Simulation summary

[band alignment in G0W0 (on r2SCAN's bands)] (001)-oriented Cd₄ClHHg₃O₇ surface (P2/m, no. 10) (remark: the crystal distorts in a learned potential): IP (G0W0) = 7.44 eV, one-shot GW electron affinity at the most stable facet = 5.03 eV
[band alignment in G0W0 (on r2SCAN's bands)] (201̄)-oriented F₄O₄TeZn₃ surface (P2/m, no. 10): IP (G0W0) = 9.95 eV, one-shot GW electron affinity at the most stable facet = 5.97 eV
[band alignment in G0W0 (on r2SCAN's bands)] (101̄4)-oriented KLaTe₂ surface (R3̄m, no. 166) (remark: about 0.5 eV less on a face of like energy): IP (G0W0) = 5.66 eV, one-shot GW electron affinity at the most stable facet = 2.99 eV
[band alignment in G0W0 (on r2SCAN's bands)] AgIn5Te4Se4 (P-42m), (001) surface: IP (G0W0) = 5.78 eV, one-shot GW electron affinity at the most stable facet = 4.84 eV
[band alignment in G0W0 (on r2SCAN's bands)] (101̄0)-oriented O₇P₂Si surface (P6₃/m, no. 176) (remark: about 1.0 eV less on a face of like energy): IP (G0W0) = 14.02 eV, one-shot GW electron affinity at the most stable facet = 3.87 eV
[band alignment in G0W0 (on r2SCAN's bands)] (100)-oriented Li₂S₄SnZn surface (I4̄, no. 82), against: ZnS (remark: a learned potential puts a cut that couldn't be used 0.12 J/m² lower): IP (G0W0) = 8.21 eV, E_vac − E_CBM (G_0W_0) = 4.26 eV, barrier for electrons from cubic ZnS by G0W0 = -0.73 eV, barrier for holes from cubic ZnS by G0W0 = 0.90 eV, limiting barrier from cubic ZnS by G0W0 = -0.73 eV
[band alignment in G0W0 (on r2SCAN's bands)] (001)-oriented GaGe₂O₁₆SbTi₄ surface (Pmma, no. 51): IP (G0W0) = 8.81 eV, E_vac − E_CBM (G_0W_0) = 6.96 eV
[band alignment in G0W0 (on r2SCAN's bands)] (001)-oriented F₂O₄SeSn surface (P4/n, no. 85): IP (G0W0) = 12.40 eV, one-shot GW electron affinity at the most stable facet = 5.33 eV
[band alignment in G0W0 (on r2SCAN's bands)] BiAlHf2Ti4O16 (P2/c), (010) surface: IP (G0W0) = 9.25 eV, one-shot GW electron affinity at the most stable facet = 5.84 eV
[band alignment in G0W0 (on r2SCAN's bands)] (110)-oriented O₅TeTi surface (P2₁/c, no. 14) (remark: about 0.7 eV less on a face of like energy): IP (G0W0) = 10.19 eV, one-shot GW electron affinity at the most stable facet = 6.18 eV
[band alignment in G0W0 (on r2SCAN's bands)] (100)-oriented AuF₂InO₂ surface (P2/m, no. 10): IP (G0W0) = 8.77 eV, one-shot GW electron affinity at the most stable facet = 5.44 eV
[G0W0 from r2SCAN, with the vacuum from r2SCAN] (001)-oriented Cd₂InLiS₄ surface (P2/m, no. 10): IP (G0W0) = 7.63 eV, E_vac − E_CBM (G_0W_0) = 5.16 eV
[band alignment in G0W0 (on r2SCAN's bands)] (100)-oriented LiO₂Tl surface (I4₁/amd, no. 141), against: TiO2 (remark: about 0.5 eV more on a face of like energy): IP (G0W0) = 6.00 eV, E_vac − E_CBM (G_0W_0) = 4.67 eV, G₀W₀ VBO for holes coming from rutile TiO₂ = -2.18 eV, lowest carrier injection barrier from rutile-phase TiO₂ in one-shot GW = -2.18 eV
[band alignment in G0W0 (on r2SCAN's bands)] Li2MgO2 (P-3m1), (11-20) surface, atoms: as cut: IP (G0W0) = 7.46 eV, E_vac − E_CBM (G_0W_0) = -0.97 eV
[band alignment in G0W0 (on r2SCAN's bands)] (0001)-oriented As₂Li₃O₉Sb surface (P3̄, no. 147): IP (G0W0) = 8.42 eV, one-shot GW electron affinity at the most stable facet = 2.24 eV
[band alignment in G0W0 (on r2SCAN's bands)] (001)-oriented AlNaSTe surface (C2/c, no. 15), against: water: IP (G0W0) = 6.72 eV, E_vac − E_CBM (G_0W_0) = 2.86 eV, G₀W₀ band-edge margin for HER at pH 7 = 1.16 eV, depth of the G₀W₀ valence band maximum below the water oxidation level at pH 7 = 1.47 eV, limiting overpotential available for splitting neutral water at the most stable facet from one-shot GW = 1.16 eV
[band alignment in G0W0 (on r2SCAN's bands)] (001)-oriented F₃₅Li₆Nb₅OW surface (P1, no. 1): IP (G0W0) = 10.49 eV, one-shot GW electron affinity at the most stable facet = 5.33 eV
[band alignment in G0W0 (on r2SCAN's bands)] (101̄)-oriented BiKNa₂O₄ surface (P2/c, no. 13), against: water: IP (G0W0) = 6.39 eV, E_vac − E_CBM (G_0W_0) = 2.88 eV, G₀W₀ band-edge margin for HER at pH 7 = 1.14 eV, depth of the G₀W₀ valence band maximum below the water oxidation level at pH 7 = 1.13 eV, limiting overpotential available for splitting neutral water at the most stable facet from one-shot GW = 1.13 eV
[band alignment in G0W0 (on r2SCAN's bands)] (201̄)-oriented LaP₂S₇Tl₂ surface (C2/m, no. 12): IP (G0W0) = 6.57 eV, E_vac − E_CBM (G_0W_0) = 2.84 eV
[band alignment in G0W0 (on r2SCAN's bands)] (001)-oriented As₄Cs₄HfLi₂Mg surface (I4̄2m, no. 121): IP (G0W0) = 2.20 eV, one-shot GW electron affinity at the most stable facet = 0.12 eV
[band alignment in G0W0 (on r2SCAN's bands)] (010)-oriented HfO₈PbTi₂ surface (C2/c, no. 15): IP (G0W0) = 8.62 eV, one-shot GW electron affinity at the most stable facet = 4.94 eV
[band alignment in G0W0 (on r2SCAN's bands)] HgBeO2 (P21), (001) surface: IP (G0W0) = 7.93 eV, one-shot GW electron affinity at the most stable facet = 5.28 eV
[band alignment in G0W0 (on r2SCAN's bands)] (0001)-oriented Ga₂O₃ surface (R3̄m, no. 166): IP (G0W0) = 10.00 eV, one-shot GW electron affinity at the most stable facet = 6.85 eV [measured: Ga2O3 (C2/m): electron affinity = 4 eV (approximate)]
[band alignment in G0W0 (on r2SCAN's bands)] (303̄2)-oriented O₆Sc₂Te surface (P321, no. 150) (remark: about 0.4 eV more on a face of like energy): IP (G0W0) = 8.82 eV, one-shot GW electron affinity at the most stable facet = 3.03 eV